{"formula": "Lu(CH3ON)2(HCO2)3", "sg": "C2, #5", "xc": "r²SCAN", "hull distance [meV/atom]": 119, "E_coh [eV/atom]": 4.88, "theoretical density [g cm⁻³]": 2.77}